DFT results

Calculations on the (100) surface of In4GaP5 (space group Imm2) (6.1 Å film) with DFT (PBEsol) yield a nearest-neighbor distance averaged over all atoms of 2.458 Å, a slab thickness between the outermost nuclei of 4.640 Å and a shortest nearest-neighbor distance of 2.317 Å.
With DFT (PBEsol), we obtain for a Fe₂PtNi(110) slab (space group Pmmm) (4.2 Å thick film) a nearest-neighbor distance averaged over all atoms of 2.440 Å, a slab thickness between the outermost nuclei of 2.223 Å and a shortest nearest-neighbor distance of 2.407 Å.
Calculations on an ordered Zr₀.₅Ti₀.₅O₂(100) slab (space group C2/m) (10.3 Å thick film) with DFT (PBE) yield a nearest-neighbor distance averaged over all atoms of 1.981 Å, a slab thickness between the outermost nuclei of 9.107 Å and a shortest nearest-neighbor distance of 1.919 Å.
With DFT-LDA, we obtain for a Ga₃Al₂P₃As₂(11-20) slab (space group R3m) (7.8 Å thick film) a nearest-neighbor distance averaged over all atoms of 2.345 Å, a slab thickness between the outermost nuclei of 6.563 Å and a shortest nearest-neighbor distance of 2.299 Å.
With DFT-LDA, we obtain for a Cd₂ZnSeTe₂(010) slab (space group Imm2) (4.3 Å thick film) a nearest-neighbor distance averaged over all atoms of 2.559 Å, a slab thickness between the outermost nuclei of 3.098 Å and a shortest nearest-neighbor distance of 2.454 Å.
With PBE+D3(BJ), we obtain for a 2D sheet of 10H-PbI₂ (3-layer) a nearest-neighbor distance averaged over all atoms of 3.241 Å, a z_max − z_min of the atomic positions of 17.77 Å and a mean layer spacing of 6.988 Å.
Calculations on a cubic CdS(110) slab (space group F-43m) (10.3 Å thick film) with DFT (PBEsol) yield a nearest-neighbor distance averaged over all atoms of 2.477 Å, a slab thickness between the outermost nuclei of 8.540 Å and a shortest nearest-neighbor distance of 2.442 Å.
With r2SCAN meta-GGA, we obtain for the (010) surface of W3Re (space group Immm) (4.4 Å film) a nearest-neighbor distance averaged over all atoms of 2.571 Å, a slab thickness between the outermost nuclei of 2.169 Å and a shortest nearest-neighbor distance of 2.553 Å.